At the r²SCAN level, Sc3As2Se [Immm] shows a crystal elongation from the Wulff construction of 1, a Wulff shape flatness of 1.02, a weighted surface energy γ̄ (Wulff shape) of 0.679 J/m^2, an energy of formation for a particle 5 nanometres in size of -1.596 eV per atom and a Wulff shape sphericity Ψ of 0.81.
At the r²SCAN level, L10 TiGa shows a crystal elongation from the Wulff construction of 1.28, a Wulff shape flatness of 1, a dominant facet family's share of the equilibrium crystal shape (ECS) area of 47 %, a weighted surface energy γ̄ (Wulff shape) of 1.74 J/m^2, an energy of formation for a particle 5 nanometres in size of -0.312 eV per atom and a Wulff shape sphericity Ψ of 0.93.
According to r²SCAN, FeCo2B [Pnma] has a crystal elongation from the Wulff construction of 1.011, a Wulff shape flatness of 1.04, a dominant facet family's share of the equilibrium crystal shape (ECS) area of 20 %, a weighted surface energy γ̄ (Wulff shape) of 2.66 J/m^2, an energy of formation for a particle 5 nanometres in size of 0.017 eV per atom and a Wulff shape sphericity Ψ of 0.97.
At the r2SCAN+rVV10 level, orthorhombic NiPdGa [Pnma] shows a crystal elongation from the Wulff construction of 1.03, a Wulff shape flatness of 1.07, a dominant facet family's share of the equilibrium crystal shape (ECS) area of 17 %, a weighted surface energy γ̄ (Wulff shape) of 1.962 J/m^2, an energy of formation for a particle 5 nanometres in size of -0.258 eV per atom and a Wulff shape sphericity Ψ of 0.96.
At the r2SCAN+rVV10 level, triclinic Mg2In6Sn [P-1] shows a crystal elongation from the Wulff construction of 1.07, a Wulff shape flatness of 1.04, a dominant facet family's share of the equilibrium crystal shape (ECS) area of 20 %, a weighted surface energy γ̄ (Wulff shape) of 0.59 J/m^2, an energy of formation for a particle 5 nanometres in size of 0.069 eV per atom and a Wulff shape sphericity Ψ of 0.93.
According to r²SCAN, rhombohedral TlMn4S8 [R-3m] has a crystal elongation from the Wulff construction of 1, a Wulff shape flatness of 4.1, a dominant facet family's share of the equilibrium crystal shape (ECS) area of 57 %, a weighted surface energy γ̄ (Wulff shape) of 0.179 J/m^2 and an energy of formation for a particle 5 nanometres in size of -0.720 eV per atom.
At the r²SCAN level, orthorhombic NbSi [Cmcm] shows a crystal elongation from the Wulff construction of 1.22, a Wulff shape flatness of 1.056, a dominant facet family's share of the equilibrium crystal shape (ECS) area of 81 %, a weighted surface energy γ̄ (Wulff shape) of 1.46 J/m^2, an energy of formation for a particle 5 nanometres in size of -0.414 eV per atom and a Wulff shape sphericity Ψ of 0.86.
At the r²SCAN level, orthorhombic MgTi3N4 [Cmmm] shows a crystal elongation from the Wulff construction of 1, a Wulff shape flatness of 1.02, a weighted surface energy γ̄ (Wulff shape) of 1.39 J/m^2, an energy of formation for a particle 5 nanometres in size of -1.646 eV per atom and a Wulff shape sphericity Ψ of 0.81.
According to r2SCAN+rVV10, monoclinic GdRuO4 [C2/c] has a crystal elongation from the Wulff construction of 1.35, a Wulff shape flatness of 1.31, a dominant facet family's share of the equilibrium crystal shape (ECS) area of 34 %, a weighted surface energy γ̄ (Wulff shape) of 1.19 J/m^2, an energy of formation for a particle 5 nanometres in size of -2.129 eV per atom and a Wulff shape sphericity Ψ of 0.901.
According to r²SCAN, Hf3MnCo8 [R3m] has a crystal elongation from the Wulff construction of 1, a Wulff shape flatness of 1.01, a dominant facet family's share of the equilibrium crystal shape (ECS) area of 29 %, a weighted surface energy γ̄ (Wulff shape) of 2.55 J/m^2, an energy of formation for a particle 5 nanometres in size of -0.009 eV per atom and a Wulff shape sphericity Ψ of 0.98.
According to r²SCAN, monoclinic Sc3TiO6 [P21/m] (remark: with most of the surface rearranged) has a crystal elongation from the Wulff construction of 1.27, a Wulff shape flatness of 1.123, a dominant facet family's share of the equilibrium crystal shape (ECS) area of 33 %, a weighted surface energy γ̄ (Wulff shape) of 1.10 J/m^2 and an energy of formation for a particle 5 nanometres in size of -3.467 eV per atom.
According to r2SCAN+U, Ni3O(OH)4 [P-3m1] has a crystal elongation from the Wulff construction of 1, a Wulff shape flatness of 4.22, a dominant facet family's share of the equilibrium crystal shape (ECS) area of 68 %, a weighted surface energy γ̄ (Wulff shape) of 0.35 J/m^2, an energy of formation for a particle 5 nanometres in size of -1.131 eV per atom and a Wulff shape sphericity Ψ of 0.66.
At the r2SCAN+rVV10 level, Zr5Te4 [I4/m] shows a crystal elongation from the Wulff construction of 1.82, a Wulff shape flatness of 1, a dominant facet family's share of the equilibrium crystal shape (ECS) area of 62 %, a weighted surface energy γ̄ (Wulff shape) of 0.862 J/m^2, an energy of formation for a particle 5 nanometres in size of -0.791 eV per atom and a Wulff shape sphericity Ψ of 0.86.
At the r2SCAN+rVV10 level, SbTe [P-3m1] shows a crystal elongation from the Wulff construction of 1, a Wulff shape flatness of 2.32, a dominant facet family's share of the equilibrium crystal shape (ECS) area of 53 %, a weighted surface energy γ̄ (Wulff shape) of 0.29 J/m^2 and an energy of formation for a particle 5 nanometres in size of -0.018 eV per atom.
According to r2SCAN+rVV10, tetragonal Ag2HgSiSe4 [I-42m] has a crystal elongation from the Wulff construction of 1, a Wulff shape flatness of 1.12, a weighted surface energy γ̄ (Wulff shape) of 0.372 J/m^2, an energy of formation for a particle 5 nanometres in size of -0.208 eV per atom and a Wulff shape sphericity Ψ of 0.91.
At the r²SCAN level, tetragonal MnCo8 [I4/mmm] shows a crystal elongation from the Wulff construction of 1.057, a Wulff shape flatness of 1, a dominant facet family's share of the equilibrium crystal shape (ECS) area of 33 %, a weighted surface energy γ̄ (Wulff shape) of 2.45 J/m^2, an energy of formation for a particle 5 nanometres in size of 0.207 eV per atom and a Wulff shape sphericity Ψ of 0.96.
At the r2SCAN+rVV10 level, tetragonal TlAc4Te3 [I4/mmm] shows a crystal elongation from the Wulff construction of 1.03, a Wulff shape flatness of 1, a weighted surface energy γ̄ (Wulff shape) of 0.65 J/m^2, an energy of formation for a particle 5 nanometres in size of -1.287 eV per atom and a Wulff shape sphericity Ψ of 0.83.
At the r²SCAN level, tetragonal ScNbSi [P4/nmm] shows a crystal elongation from the Wulff construction of 1, a Wulff shape flatness of 1.488, a dominant facet family's share of the equilibrium crystal shape (ECS) area of 34 %, a weighted surface energy γ̄ (Wulff shape) of 1.66 J/m^2, an energy of formation for a particle 5 nanometres in size of -0.437 eV per atom and a Wulff shape sphericity Ψ of 0.90.
According to r²SCAN, rhombohedral Mg3MoO6 [R3] (remark: with most of the surface rearranged) has a crystal elongation from the Wulff construction of 1.
At the r2SCAN+rVV10 level, tetragonal Cu2HgSiSe4 [I-42m] shows a crystal elongation from the Wulff construction of 1, a Wulff shape flatness of 1.27, a dominant facet family's share of the equilibrium crystal shape (ECS) area of 48 %, a weighted surface energy γ̄ (Wulff shape) of 0.52 J/m^2, an energy of formation for a particle 5 nanometres in size of -0.250 eV per atom and a Wulff shape sphericity Ψ of 0.93.
At the r²SCAN level, monoclinic Lu2WO6 [P2/c] shows a crystal elongation from the Wulff construction of 1.027, a Wulff shape flatness of 1.05, a dominant facet family's share of the equilibrium crystal shape (ECS) area of 42 %, a weighted surface energy γ̄ (Wulff shape) of 1.08 J/m^2, an energy of formation for a particle 5 nanometres in size of -3.174 eV per atom and a Wulff shape sphericity Ψ of 0.89.
At the r2SCAN+rVV10 level, hexagonal CaHg2 [P6/mmm] shows a crystal elongation from the Wulff construction of 1, a Wulff shape flatness of 1.268, a weighted surface energy γ̄ (Wulff shape) of 0.86 J/m^2, an energy of formation for a particle 5 nanometres in size of -0.379 eV per atom and a Wulff shape sphericity Ψ of 0.95.
At the r2SCAN+rVV10 level, rhombohedral Bi6MoO12 [R-3] shows a crystal elongation from the Wulff construction of 1.53, a Wulff shape flatness of 1, a dominant facet family's share of the equilibrium crystal shape (ECS) area of 54 %, a weighted surface energy γ̄ (Wulff shape) of 0.50 J/m^2, an energy of formation for a particle 5 nanometres in size of -1.472 eV per atom and a Wulff shape sphericity Ψ of 0.897.
According to r²SCAN, Ba7Sb3O2 [I4/mmm] has a crystal elongation from the Wulff construction of 1, a Wulff shape flatness of 1.154, a dominant facet family's share of the equilibrium crystal shape (ECS) area of 27 %, a weighted surface energy γ̄ (Wulff shape) of 0.42 J/m^2, an energy of formation for a particle 5 nanometres in size of -1.655 eV per atom and a Wulff shape sphericity Ψ of 0.93.